First-principles data

| crystal | symmetry | case | theory | remark | result | experiment |
|---|---|---|---|---|---|---|
| D019 Fe3Ga | - | - | optPBE-vdW | - | density of states within about 0.4 eV of the Fermi level 0.845 states/eV per atom; spin polarisation near the Fermi level -0.88 %; largest spin moment on one atom 2.113 μB | Fe3Ga (Fm-3m): ordered moment = 2.18 μB (for Fe, 298 K, site D) |
| TaNbIn | I4mm | neutral Nb_Ta, 27-atom cell | r2SCAN | - | density of states within about 0.4 eV of the Fermi level 0.744 states/eV per atom | - |
| Bi2Te3 | Pnma | 2D sheet, 1 layer | HSE06+D3 | - | calculated smallest direct gap 1.630 eV | bulk Bi2Te3 (R-3m): smallest direct gap = 0.18 eV |
| Y2TeS | P63/mmc | Se_S, 1 in 8 | WC | doubtful: it includes the strain energy of another functional's geometry | substitution energy 0.73 eV | - |
| TaNbSe8ICl | P1 | - | LDA | doubtful: it includes the strain energy of another functional's geometry | energy of mixing from Ta2Se8ICl and Nb2Se8ICl in the P1 structure -0.366 meV/atom | - |
| Sn3GeSi2N8 | R3m | C substituting for N (next to 2 Si and 2 Sn), 1 in 16 | PBEsol | - | substitution energy 3.07 eV | - |
| Cd4SSeTe2 | Pmm2 | neutral Se-on-Te antisite, 32-atom cell | PBEsol | - | calculated widest gap near the Fermi level 0.394 eV; calculated gap between filled and empty levels 0.394 eV | - |
| CaMg2Au2 | P4/mmm | neutral Mg_Au, 30-atom cell, from the pure elements | r2SCAN+SOC | doubtful: it includes the strain energy of another functional's geometry | formation energy 1.48 eV | - |
| Pb2SnS2Te | P-3m1 | (11-20) surface, 4.3 Å film | SG4 | - | surface energy 0.21 J/m2 | - |
| Fe4ZnGaC2 | P-6m2 | neutral Fe_Zn, 32-atom cell | OFR2 | - | density of states within about 0.4 eV of the Fermi level 0.615 states/eV per atom; spin polarisation near the Fermi level -56.23 %; net spin moment of the cell 24.94 μB; largest spin moment on one atom 2.949 μB | - |
| Sb2S3 | - | neutral V_Sb (site 2 of 2) in a sheet, 30-atom cell | r2SCAN | - | work function 5.65 eV | - |
| Rh8PbGe5Si2 | P1 | close pair | HISS | doubtful: it includes the strain energy of another functional's geometry | interaction energy of the pair (negative for attraction) -0.167 eV | - |
| Ni2AuSn | I4/mmm | Pb_Sn, 1 in 8 | HSE06 | doubtful | substitution energy 0.93 eV | - |
| FePt3Cu2 | Cmmm | (010) surface, 5.8 Å film | PBEsol | - | magnetic moment 0.72 μB/atom | - |
| K2VBr6 | Fm-3m | neutral Vac_V, 36-atom cell, from the pure elements | mBEEF | doubtful: it includes the strain energy of another functional's geometry | formation energy 7.01 eV | - |
| ZnCdSi2As4 | C2 | - | HSE06 | - | volume 22.8 Å³/atom | - |
| SrGa6 | P4/mmm | neutral B interstitial, 28-atom cell | PBEsol | - | density of states within about 0.4 eV of the Fermi level 0.321 states/eV per atom | - |
| CdHgTe2 | I-42d | (110) surface, 9.2 Å film | HSE06 | - | electron affinity 3.89 eV | - |
| SrZnCl4 | I41/a | (001) surface, 3.6 Å film | PBEsol | - | electron affinity 2.83 eV | - |
| NiTeO | P4/nmm | Pd_Ni, 1 in 8 | PBEsol | - | density of states within about 0.4 eV of the Fermi level 0.728 states/eV per atom | - |
| Hf2Ga2Al | Fdd2 | neutral N interstitial, 30-atom cell | PBEsol | - | density of states within about 0.4 eV of the Fermi level 0.399 states/eV per atom | - |
| Ti2CoNi2Si4 | P3m1 | - | r2SCAN+rVV10 | - | volume 13.7 Å³/atom | - |
| Y6In2O | Fm-3m | neutral V_In, 36-atom cell | r2SCAN | - | mean outward shift of the defect site's first shell of neighbours 0.040 Å; largest shift of a host atom 0.043 Å | - |
| SrCa2Cu9 | C2/m | Fe_Cu (site 2 of 3), 1 in 27 | PBEsol | - | substitution energy 1.03 eV | - |